Computed values

formula  system  method  result
gaseous Mo(NtBu)2(NMe2)  name: bis(tert-butylimido)(dimethylamido)molybdenum  ωB97M-V without VV10//ωB97X-D3(BJ)  dipole moment 0.95 D
isolated neutral N–Hg atom pair  lowest electronic state found, positive when Hg carries the partial positive charge  scalar-relativistic r2SCAN  dipole moment (1.1 Å apart) 0.10 D; dipole moment (1.2 Å apart) 0.90 D; dipole moment (1.3 Å apart) 1.61 D; dipole moment (1.4 Å apart) 2.18 D; dipole moment (1.5 Å apart) 2.63 D; dipole moment (1.6 Å apart) 2.99 D
gaseous NHF  name: fluorohydridonitrogen  ωB97M-V without VV10//ωB97X-D3(BJ)  dipole moment 1.67 D
gaseous Al2(C6H12NO)2(Me)4 (C6H12NO has SMILES CC([O-])=NC(C)(C)C)  from the crystal with space group C2  rev-vdW-DF2  dipole moment 0.38 D; lowest harmonic wavenumber 13 cm-1; mean Al-N bond length 2.147 Å; mean Al-O bond length 1.994 Å; mean Al-C bond length 1.975 Å